Computed values

## SrPbAl₂O₆ (No. 225)
r2SCAN-L results
remark: doubtful: the cell and its end members may not have kept one structure
mixing enthalpy with respect to Pm3̄m SrAlO₃ and Pm3̄m PbAlO₃: -5.998 meV atom⁻¹